Q: What does r2SCAN give for stannite-type Ag2ZnSnS4 (+1.5% biaxial strain parallel to (001), zero out-of-plane strain)?
A: The lowest zone-center optical phonon frequency (negative if imaginary) is 46.20 cm^-1.

Q: What does PET-OMat-S (machine-learned potential) give for ZnAlPTe [R3m]?
A: The compression modulus is 60 GPa.